Simulation summary

r2SCAN meta-GGA gives Ti2Rh (space group I4/mmm, tetragonal) (at a pressure of 5 GPa) a density of states within about 0.2 eV of the Fermi level of 0.400 states/eV per atom and a mean Fermi velocity of 4.682 10⁵ m/s. LAK gives Ru2NiAl3 (space group P4/mmm, tetragonal) (ε_[001] = -0.8%, uniaxial) a density of states within about 0.2 eV of the Fermi level of 0.523 states/eV per atom. DFT-LDA gives CaPd3Si2 (space group P6/mmm) a density of states within about 0.2 eV of the Fermi level of 0.521 states/eV per atom. DFT (PBEsol) gives ordered Sr2.5Ca0.5Mg2 (space group P4/mmm, tetragonal) a density of states within about 0.2 eV of the Fermi level of 0.980 states/eV per atom. r2SCAN meta-GGA predicts that Ti2Nb2C3 (space group R-3m, rhombohedral) has a density of states within about 0.2 eV of the Fermi level of 0.460 states/eV per atom. r2SCAN meta-GGA predicts that Ni6In2SnSb (space group P-6m2, hexagonal) has a density of states within about 0.2 eV of the Fermi level of 0.569 states/eV per atom. AM05 predicts that Ba3Mg3In2Ga (space group P-62m, hexagonal) ((11-20) plane strained biaxially by +1%) has a density of states within about 0.2 eV of the Fermi level of 0.928 states/eV per atom. OFR2 predicts that AgCu2Al4 (space group R-3m, rhombohedral) (at a pressure of 6 GPa) has a density of states within about 0.2 eV of the Fermi level of 0.270 states/eV per atom.